{"compound": "LiZrPdIn", "space_group": "F-43m", "method": "DFT-PBEsol", "mean electron effective mass [m_e]": 0.90}
{"compound": "Cd2Be3S3Se2", "space_group": "Imm2", "method": "DFT-PBEsol", "mean electron effective mass [m_e]": 0.21}
{"compound": "SrPbHf2S5O", "space_group": "Imm2", "method": "DFT-PBEsol", "mean electron effective mass [m_e]": 0.37}
{"compound": "CaTl2SiSe4", "space_group": "I-42m", "method": "GLLB-SC", "mean electron effective mass [m_e]": 0.52}